r2SCAN+rVV10 gives BaBr6Pb2 (P-31m, No. 162) a net magnetic moment of 0.0 μB/atom.

r2SCAN+rVV10 predicts that Re2Rh (Cmcm) has a net magnetic moment of 0.0 μB/atom.

r²SCAN gives Rb4SrI6 (R-3c) a formation energy of -1.8 eV/atom.

r2SCAN+rVV10 gives Ba2BiIrO6 (R-3, No. 148) a formation energy of -2.0 eV/atom.

r²SCAN predicts that ZnInAsSe (I212121) has a bulk modulus of 59 GPa.

r²SCAN gives B8OsP8Si15 (C2, No. 5) a calculated band gap of 0.4 eV.

r2SCAN+rVV10 predicts that the (11-20) surface of CdAlSbTe (R3m) has an ionization energy of 5.3 eV.

an independent-particle absorption spectrum (r2SCAN, shifted to HSE06's gap) gives AlInO3 (P63/mmc, No. 194) (gap: HSE06, wavelength: 589, thickness: 500) a calculated height of the onset of absorption above the band gap of 0.34 eV, a refractive index at 589 nm of 1.87 and a birefringence at 589 nm of 0.042.

r2SCAN+rVV10 gives HgTe3Zn2 (Imm2, No. 44) a volume of 30 Å³/atom.

r²SCAN gives Ag2Mg9Sr (I41/amd, No. 141) a bulk modulus of 41 GPa.

r²SCAN predicts that Os2U (P63/mmc, No. 194) has a largest atomic moment of 1.81 μB, a magnetisation of 0.38 T, a size of the spin polarisation at Fermi level of 12 % and a lead of parallel spins over the best other order of 31 meV per magnetic atom.

r2SCAN+rVV10 gives B2S3 (P21/c, No. 14) a net magnetic moment of 0.0 μB/atom.

r²SCAN predicts that B4Be2Hf3 (C2/m, No. 12) has a shear modulus of 198 GPa and a Young's modulus of 452 GPa.

the study of a defect (r2SCAN, against HSE06's band edges) predicts that an As(Te) center in O8SrTe3 (P42/m, No. 84) has a defect's formation energy in mid-gap, under the growth that favours it of 1.52 eV.

r2SCAN+rVV10 gives SbSc2Sn (Cmcm, No. 63) a net magnetic moment of 0.0 μB/atom.

r2SCAN+rVV10 gives As24CrSb7Te48 (Cm, No. 8) a volume of 31 Å³/atom.

r²SCAN predicts that the HfNTa(001) surface (P4/nmm, No. 129) has an adsorption energy of CO by r2SCAN of -0.977 eV.

HSE06 gives Be15MnP32Sn16 (P-4, No. 81) a calculated band gap of 1.4 eV.

r²SCAN gives the Th3P4-type Ce3S4(321) surface a surface energy of 0.8 J/m2.

derived from a search for surface states (r2SCAN) gives Ga2GeSe (I-42d, No. 122) a share of the crystal's semilocal gap that the face keeps of 96 %.

r²SCAN predicts that Hf2N3Th (P-3m1, No. 164) has a bulk modulus of 228 GPa.

r²SCAN predicts that GaNiPd (C2/m, No. 12) has a volume of 13 Å³/atom.

the study of a defect (r2SCAN, against HSE06's band edges) gives an Au(i) center in antifluorite Mg2Si a defect's formation energy in mid-gap, under the growth that favours it of 1.57 eV and an interstitial's formation energy in mid-gap, from its element of 0.64 eV.

HSE06 gives La3VO6 (Cmc21) a volume of 16 Å³/atom.

r2SCAN+rVV10 predicts that Zn2Sc2O5 (R3m) has a density of 4.58 g/cm³, an energy above competing phases of 108 meV/atom and a cohesive energy of 5.68 eV/atom.

r²SCAN gives a neutral Pd vacancy in NbPdSi (Pnma) a change of the net moment by a vacancy of 0.00 μB.

r²SCAN gives the Ge3Ta4V(321) surface (I4/mcm, No. 140) a work function of 4.4 eV.

r2SCAN+rVV10 predicts that Cd(OCN)2 (P-3m1) has a formation energy of -0.6 eV/atom.

r²SCAN predicts that the (11-26) surface of Cu3ScSe3 (R-3) has a surface energy of 0.4 J/m2.

HSE06 gives La4O18RhSi5 (P1, No. 1) a calculated band gap of 2.5 eV.

r²SCAN predicts that As5La (P21/m, No. 11) has a net magnetic moment of 0.0 μB/atom.

GGA-PBEsol predicts that the RhRu6Ta5(123) surface (Immm, No. 71) has a work function of 4.8 eV.